Calculated properties

PBEsol on HSE06 geometries run on BN (F-43m), Cu on B's site, charge -1, spin 1/2, about Cs symmetry, nucleus: B with 4 N at 1.51 to 1.59 Å, 2.58 Å from the atom with the most spin, mean of 2 alike, the lower in isotropic coupling's size of 2 such finished: isotropic ¹¹B hyperfine coupling a = -2.26 MHz, axial ¹¹B hyperfine coupling b (A∥ = a + 2b) = 0.94 MHz, quadrupole coupling eQVzz/h of ¹¹B = -0.55 MHz, net spin on the atom (in its Voronoi cell) = 0.003 electrons